DFT results

monoclinic CoSb2
functional: PBEsol
average DOS within approximately ±0.4 eV of the Fermi level: 0.276 states/eV per atom

ScPt12Sn3 in P4/mmm
functional: HSE06
average DOS within approximately ±0.4 eV of the Fermi level: 0.347 states/eV per atom

HfTaNbWSi2 in Cm
functional: r2SCAN+D3(BJ)-ATM
average DOS within approximately ±0.4 eV of the Fermi level: 0.584 states/eV per atom
energy of mixing ΔE_mix (reference states: HfTa2WSi2 and HfNb2WSi2, both in space group Fmm2): -0.437 meV per atom

Ba2CaRuO6 in Fm-3m
functional: PBEsol
remark: not the ground state
average DOS within approximately ±0.4 eV of the Fermi level: 0.413 states/eV per atom
spin polarization near the Fermi level: 57.08 %
Voigt–Reuss–Hill shear modulus: 60.24 GPa
polycrystalline Young's modulus (Hill): 155.2 GPa
elastic modulus C11: 237.4 GPa
elastic modulus C12: 64.25 GPa

InGaNAs in Pmm2, neutral native Ga interstitial (Ga_i), 32-atom cell
functional: HSE12s
average DOS within approximately ±0.4 eV of the Fermi level: 0.125 states/eV per atom

Y8CSe3S4 in R-3m, neutral C-on-S antisite (C_S) (site 2 of 2), 32-atom cell
functional: PBEsol
average DOS within approximately ±0.4 eV of the Fermi level: 0.317 states/eV per atom

Sc3RhPd2Ga3 in P-62m, neutral Rh-on-Sc antisite (Rh_Sc), 27-atom cell
functional: r²SCAN
average DOS within approximately ±0.4 eV of the Fermi level: 0.537 states/eV per atom

Ir4Cu3O12 in Im-3, Mn substituting for Cu, 1 in 6
functional: PBEsol
remark: doubtful
average DOS within approximately ±0.4 eV of the Fermi level: 0.729 states/eV per atom
spin polarization near the Fermi level: -2.78 %

Ag2Cu3 in P4_2/m, Fe-for-Cu substitution (Fe_Cu) (next to 6 Ag and 6 Cu), 1 in 18
functional: PBEsol
average DOS within approximately ±0.4 eV of the Fermi level: 0.371 states/eV per atom
spin polarization near the Fermi level: -23.28 %
total magnetic moment per cell: 2.756 μB
largest atomic spin magnetic moment: 2.872 μB

Sc8Te3Se5 in Imm2
functional: OFR2
average DOS within approximately ±0.4 eV of the Fermi level: 0.613 states/eV per atom

Ti6CO2 in Pnnm
functional: HISS
average DOS within approximately ±0.4 eV of the Fermi level: 0.432 states/eV per atom

Na2AgPbCl6 in R3
functional: r2SCAN+SOC
average DOS within approximately ±0.4 eV of the Fermi level: 0.258 states/eV per atom

Ti2O3 in Immm, Zr-for-Ti substitution (Zr_Ti), 7.14% Zr
functional: r2SCAN+SOC
average DOS within approximately ±0.4 eV of the Fermi level: 0.427 states/eV per atom

Ti4O5 in I4/m, S-for-O substitution (S_O) (5-fold site), 1 in 20
functional: r²SCAN
average DOS within approximately ±0.4 eV of the Fermi level: 0.454 states/eV per atom

Pd13Cu3 in Amm2, neutral Cu vacancy (next to 1 Cu and 11 Pd), 32-atom cell
functional: HSE06
average DOS within approximately ±0.4 eV of the Fermi level: 0.941 states/eV per atom

Sc10Sn3Sb3 in P31m, In-for-Sb substitution (In_Sb), 1 in 9
functional: HISS
average DOS within approximately ±0.4 eV of the Fermi level: 0.484 states/eV per atom

Pd5InSe in P4/mmm, Te-for-Se substitution (Te_Se), 1 in 4
functional: r2SCAN+SOC
average DOS within approximately ±0.4 eV of the Fermi level: 0.401 states/eV per atom

Ag3TeS3 in P21/m
functional: MS-B86bl
average DOS within approximately ±0.4 eV of the Fermi level: 0.215 states/eV per atom

Ta4W3Ir in Pmmm, Ti-for-Ta substitution (Ti_Ta) (next to 2 Ir and 6 W), 1 in 16
functional: r²SCAN
average DOS within approximately ±0.4 eV of the Fermi level: 0.509 states/eV per atom

Zr4GeP2 in P2_1/m
functional: MS-PBEl
average DOS within approximately ±0.4 eV of the Fermi level: 0.465 states/eV per atom

TaMoN in Cm, B-for-N substitution (B_N), 1 in 12
functional: r²SCAN
average DOS within approximately ±0.4 eV of the Fermi level: 0.553 states/eV per atom

Hf2ZrNbS8 in P3m1, Cl substituting for S (site 1 of 8), 1 in 32
functional: PBEsol
average DOS within approximately ±0.4 eV of the Fermi level: 0.307 states/eV per atom

Zr4SnC2Se in P-6m2
functional: r²SCAN
remark: doubtful
average DOS within approximately ±0.4 eV of the Fermi level: 0.279 states/eV per atom

Hf4NbC5 in I4/m
functional: HISS
average DOS within approximately ±0.4 eV of the Fermi level: 0.142 states/eV per atom